| Crystal | Symmetry | Functional | Volume [Å³/atom] |
|---|---|---|---|
| tetragonal intermetallic WRu | P4/mmm | RPBE | 15.3 |